The reaction O-H* + CoCp(CO)2 → O-Co(CO)2* + CpH (first ligand exchange) on hydroxylated α-Al2O3(0001), with 15.3 bridging OH per nm² (1.37 nm² cell) was studied in r2SCAN+rVV10 (remark: not checked against measurements), where its adsorption energy before reaction (negative if bound) equals -0.82 eV and its reaction energy (from the separated reactants to the adsorbed products, before desorption) equals 1.68 eV. Within RPBE//r2SCAN+rVV10, the reaction SiHMe3 → SiMe3* + H* (dissociative adsorption) on clean (111) surface of Cu (0.88 nm² surface cell) (remark: not checked against measurements) is found to have an adsorption energy before reaction (negative if bound) of 0.26 eV and a reaction energy (from the separated reactants to the product) of 0.42 eV. The reaction SiH2Cl2(g) → SiHCl2* + H* (dissociative adsorption; SiHCl2 goes to the Sn atom and H to the Ge atom) at the two atoms of one dimer (bare Ge and bare Sn) on 2×1-reconstructed Ge(001), otherwise H-terminated (2.56 nm² surface cell) was studied in RPBE//r2SCAN+rVV10 (remark: not checked against measurements), where its adsorption energy before reaction (negative if bound) equals 0.22 eV and its reaction energy (from the separated reactants to the product, at the best site found) equals -0.40 eV. Within rev-vdW-DF2//r2SCAN+rVV10, the etch step (*Ge)GeBr3 + Br2(g) → *GeBr + GeBr4(g) (Br2 breaking the last Ge-Ge back bond; once the site has reacted with 2 HBr) on (111) surface of germanium with one H atop every top-layer Ge atom (1.25 nm² surface cell) (remark: not checked against measurements) is found to have an adsorption energy before reaction (negative if bound) of -0.49 eV and a reaction energy (from the separated reactants to the separated products) of -1.59 eV. The reaction AlCl3(g) → AlCl2* + Cl* (dissociative adsorption; AlCl2 goes to the N atom and Cl to the In atom) at two top atoms that face each other across a trough (bare In and bare N) on clean InN (10-10) facet (1.61 nm² surface cell) was studied in RPBE//r2SCAN+rVV10 (remark: not checked against measurements), where its adsorption energy before reaction (negative if bound) equals -2.39 eV and its reaction energy (from the separated reactants to the product) equals -2.55 eV. The reaction N-Si(SiCl3)Cl2* + NH2 → N-Si(SiCl3)Cl(NH2)* + Cl (ligand's substitution by a radical; following N-H* + Si2Cl6 → N-Si(SiCl3)Cl2* + HCl; the grafted Si is bonded to one NH of the surface; SiCl3 = trichlorosilyl) on β-phase Si3N4(0001) at coverages of 6.0 NH2 nm⁻² and 6.0 NH nm⁻² (1.50 nm² supercell) was studied in rev-vdW-DF2//r2SCAN+rVV10 (remark: not checked against measurements; a state is metallic, and so sensitive to the k-mesh; the surface has already gained unpaired spins), where its adsorption energy before reaction (negative if bound) equals -1.62 eV. The reaction PH3(g) → PH2* + H* (dissociative adsorption; PH2 goes to the Al atom and H to the N atom) at two top atoms that face each other across a trough (bare Al and bare N) on clean AlN(10-10) (1.23 nm² cell) was studied in r2SCAN+rVV10 (remark: not checked against measurements), where its adsorption energy before reaction (negative if bound) equals -1.16 eV and its reaction energy (from the separated reactants to the product) equals -1.86 eV. The reaction PH3(g) → PH2* + H* (dissociative adsorption) at two neighbouring top atoms (bare Si and bare Si) on otherwise H-passivated 4H-SiC(0001) (0.98 nm² surface cell) was studied in rev-vdW-DF2//r2SCAN+rVV10 (remark: not checked against measurements; its electronic state is in doubt), where its adsorption energy before reaction (negative if bound) equals -1.14 eV and its reaction energy (from the separated reactants to the product) equals -3.24 eV. Within rev-vdW-DF2//r2SCAN+rVV10, the etch step NF3(g) → F (on 2 Zr) + NF2 (near the surface, with no covalent bond to it) (NF3 breaking its N-F bond) on bare monoclinic ZrO2(001) (1.07 nm² cell) (remark: not checked against measurements; the surface is metastable, as it has a lower form) is found to have an adsorption energy before reaction (negative if bound) of -0.31 eV and a reaction energy (from the separated reactants to the product) of -0.58 eV. Within RPBE//r2SCAN+rVV10, the etch step (*Si)GeCl3 + Cl(g) → *Si• + GeCl4(g) (Cl• breaking the last Ge-Si back bond, from the Ge side; once the site has reacted with 2 Cl2) on Si0.5Ge0.5(100)-2×1 capped with one Cl per dimer atom (initial bond lengths at one Ge site: Ge–Cl 2.17, 2.17, 2.17 Å, Ge–Si 2.52 Å, cell area 1.22 nm²) (remark: not checked against measurements; includes the strain of a crowded layer; one random arrangement of the alloy; without the halogen atom's spin-orbit coupling) is found to have an adsorption energy before reaction (negative if bound) of -0.12 eV and a reaction energy (from the separated reactants to the separated products) of -4.85 eV. Within RPBE//r2SCAN+rVV10, the ligand transfer F* + Al(CH3)3 → CH3* + AlF(CH3)2, which hands CH3 to a top Hf atom (originally bonded to 6 F; already with 1 CH3 in place of as many F) on HfF4(100) facet (1.52 nm² surface cell) (remark: not checked against measurements) is found to have an adsorption energy before reaction (negative if bound) of 0.15 eV, a reaction energy (from the separated reactants to the adsorbed products, before desorption) of 0.09 eV and a reaction energy (from the separated reactants to the separated products, in the surface's lowest form found) of 0.64 eV. The etch step (*O)3Si(CH3) + H2O(g) → (*O)2Si(CH3)(OH) + *OH (H2O breaking the Si-O back bond) on (101)-oriented α-cristobalite SiO2 with 4.9 single surface silanol groups per square nanometer (1.63 nm² surface cell) was studied in HSE06-D3(BJ)//r2SCAN+rVV10 with a CCSD(T) cluster correction (remark: not checked against measurements), where its adsorption energy before reaction (negative if bound) equals -0.70 eV. The etch step (*Si)(*SiH)2SiH + H2O2(g) → (*Si)(*SiH)2Si(OH) + H2O(g) (H2O2 replacing H) on Si(110):H (1 H per top Si) (1.25 nm² surface cell) was studied in HSE06-D3(BJ)//r2SCAN+rVV10 (remark: not checked against measurements), where its adsorption energy before reaction (negative if bound) equals -0.17 eV and its reaction energy (from the separated reactants to the separated products) equals -4.22 eV. The reaction O-GaCl2* + H2O → O-GaCl(OH)* + HCl (co-reactant's ligand exchange; following O-H* + GaCl3 → O-GaCl2* + HCl; the grafted Ga is bonded to one O and one OH of the surface) on wurtzite ZnO(0001) with a bridging hydroxyl coverage of 5.6 OH/nm² (1.08 nm² surface cell) was studied in rev-vdW-DF2//r2SCAN+rVV10 (remark: not checked against measurements; the polar slab has an unscreened field; the reference surface relaxed to a lower form), where its adsorption energy before reaction (negative if bound) equals -1.07 eV, its reaction energy (from the separated reactants to the separated products) equals 1.88 eV and its reaction energy (from the separated reactants to the separated products, at the best site found) equals 0.51 eV. Within RPBE//r2SCAN+rVV10, the reaction O-AlMe2* + H2O → O-AlMe(OH)* + CH4 (co-reactant's ligand exchange; following O-H* + AlMe3 → O-AlMe2* + CH4; the grafted Al is bonded to two O and one OH of the surface) on hydroxylated monoclinic HfO2(001), with 7.6 bridging OH per nm² (1.06 nm² supercell) (remark: not checked against measurements) is found to have an adsorption energy before reaction (negative if bound) of -0.36 eV, a reaction energy (from the separated reactants to the separated products) of -1.52 eV, a reaction energy (from the separated reactants to the separated products, at the best site found) of -2.55 eV, a reaction energy (from the separated reactants to the adsorbed products, before desorption) of -1.32 eV and a desorption energy of the gaseous product of -0.20 eV. The etch step COF2(g) → COF (on 1 Cu and 1 O) + F (on 2 Cu), with the surface's Cu-Cu formed, and Cu-Cu, Cu-Cu, Cu-O and Cu-O parted (COF2 breaking its C-F bond) on clean Cu2O(111) (1.24 nm² surface cell) was studied in HSE06-D3(BJ)//r2SCAN+rVV10 (remark: not checked against measurements; the adsorbed state is a chemically bound adduct; the path starts from an adduct; the reference surface relaxed to a lower form; the surface is metastable, as it has a lower form), where its adsorption energy before reaction (negative if bound) equals -0.94 eV. The ligand transfer F* + Al(C2H5)3 → C2H5* + AlF(C2H5)2, which hands C2H5 to a top In atom (originally bonded to 3 O and 3 F) on fluorinated In2O3(111) surface of the bixbyite phase at a F coverage of 3.4 nm⁻² (1.78 nm² surface cell) was studied in r2SCAN+rVV10 (remark: not checked against measurements; the reagent may bind far more strongly at the surface's O), where its adsorption energy before reaction (negative if bound) equals -1.95 eV. Within r2SCAN+rVV10, the reaction InMe3 → InMe2* + Me* (dissociative adsorption) on clean (110) surface of Ta (1.23 nm² surface cell) (remark: not checked against measurements) is found to have an adsorption energy before reaction (negative if bound) of -2.56 eV, a reaction energy (from the separated reactants to the product) of -3.60 eV and a reaction energy (from the separated reactants to the product, at the best site found) of -3.75 eV. Within ωB97M-V//r2SCAN+rVV10, the ligand transfer F* + BCl3 → Cl* + BFCl2, which hands Cl to a top Al atom (originally bonded to 5 F) on α-AlF3(11-20) (1.39 nm² cell) (remark: not checked against measurements) is found to have an adsorption energy before reaction (negative if bound) of -1.29 eV, a reaction energy (from the separated reactants to the separated products) of -0.37 eV, a reaction energy (from the separated reactants to the adsorbed products, before desorption) of -1.06 eV and a desorption energy of the gaseous product of 0.69 eV. Within HSE06-D3(BJ)//r2SCAN+rVV10, the ligand transfer F* + Hhfac → hfac* + HF, which hands hfac to a top Zr atom (originally bonded to 6 F) on amorphous ZrF4 (a-ZrF4) (1.39 nm² surface cell) (remark: not checked against measurements; one site of one small amorphous model) is found to have an adsorption energy before reaction (negative if bound) of -1.00 eV, a reaction energy (from the separated reactants to the adsorbed products, before desorption) of -0.44 eV and a reaction energy (from the separated reactants to the separated products, in the surface's lowest form found) of -0.26 eV. The ligand transfer F* + GeCl4 → Cl* + GeFCl3, which hands Cl to a top La atom (originally bonded to 9 F) on LaF3(0001) facet (1.33 nm² surface cell) was studied in rev-vdW-DF2//r2SCAN+rVV10 (remark: not checked against measurements; other bonds change too), where its adsorption energy before reaction (negative if bound) equals -0.48 eV, its reaction energy (from the separated reactants to the separated products) equals 0.01 eV, its reaction energy (from the separated reactants to the adsorbed products, before desorption) equals -0.68 eV and its desorption energy of the gaseous product equals 0.69 eV. Within rev-vdW-DF2//r2SCAN+rVV10, the ligand transfer F* + BCl3 → Cl* + BFCl2, which hands Cl to a top Ga atom (originally bonded to 5 F; already with 2 Cl in place of as many F) on GaF3(01-12) at its fivefold site (2.01 nm² cell) (remark: not checked against measurements) is found to have an adsorption energy before reaction (negative if bound) of -0.95 eV. The etch step CH3Cl(g) → CH3 (on 1 O) + Cl (on 3 Y) (CH3Cl breaking its C-Cl bond) on adsorbate-free bixbyite Y2O3(111) (1.94 nm² surface cell) was studied in HSE06-D3(BJ)//r2SCAN+rVV10 (remark: not checked against measurements), where its adsorption energy before reaction (negative if bound) equals -0.92 eV and its reaction energy (from the separated reactants to the product) equals -3.27 eV. Within rev-vdW-DF2//r2SCAN+rVV10, the reaction Zn(C2H5)2(g) → ZnC2H5* + C2H5* (dissociative adsorption; ZnC2H5 goes to the As atom and C2H5 to the Ga atom) at two bonded surface atoms (bare Ga and bare As) on clean GaAs (110) facet (1.35 nm² surface cell) (remark: not checked against measurements) is found to have an adsorption energy before reaction (negative if bound) of -0.71 eV and a reaction energy (from the separated reactants to the product) of -1.29 eV. Within ωB97M-V//r2SCAN+rVV10, the reaction MeOH → OMe* + H* (dissociative adsorption) on uncovered monoclinic WO3(001) (1.08 nm² surface cell) (remark: not checked against measurements) is found to have an adsorption energy before reaction (negative if bound) of -1.32 eV, a reaction energy (from the separated reactants to the product) of -0.08 eV and a reaction energy (from the separated reactants to the product, at the best site found) of -0.46 eV.